montroydite (mercury(II) oxide), +2% biaxial strain in the (001) plane | LDA | total energy per atom referenced to zero strain: 3.162 meV atom⁻¹ | average in-plane stress (tensile positive): 1.842 GPa